DFT results

PET-MAD-S 1.6 (machine-learned potential) gives SnPb₄Se₅ [C2/m] a formation energy per atom of -0.63 eV/atom. HSE06 predicts that MoNb [Fd-3m] has a formation energy per atom of -0.09 eV/atom.